{"formula": "W-on-In substitutional defect near the amorphous HfO₂/amorphous In₃GaZn₂O₈ heterointerface", "case": "6.6 Å into the amorphous In3GaZn2O8 from interface 1", "xc": "HISS", "remark": "one site in one model; shallow levels aren't counted", "equilibrium trap charge state with EF at Ev of a-In₃GaZn₂O₈ [e]": 3, "equilibrium defect charge in the n-type limit, EF = EC of amorphous In₃GaZn₂O₈ [e]": 2}
{"formula": "oxygen-vacancy–hydrogen complex near the interface of an amorphous Al₂O₃ film on amorphous In₃GaZn₂O₈", "case": "0.6 Å into the amorphous In3GaZn2O8 from interface 2", "xc": "HISS", "remark": "one site in one model; shallow levels aren't counted; the passivant doesn't stay bonded at the defect", "equilibrium trap charge state with EF at Ev of a-In₃GaZn₂O₈ [e]": 3, "equilibrium defect charge in the n-type limit, EF = EC of amorphous In₃GaZn₂O₈ [e]": 1}